PET-MAD run on PKU-5 (Al4B6O15), temperature: 1600 finished: thermal expansion anisotropy (α_max − α_min along the cell axes) from 300 K to 1600 K in MD with a universal potential = 6.3 10⁻⁶/K